Simulation summary

Compound, Space group, Case, Method, Hole effective mass mh* harmonically averaged over directions [mₑ], E_strain [meV/atom], Direction-averaged in-plane stress σip (positive for tension) [GPa]
SrCu₂O₂ (strontium copper oxide), "I4₁/amd, no. 141", "(100) plane strained biaxially by +2%, remaining dimensions unchanged", DFT-PBEsol, 0.762, 7.432, 4.167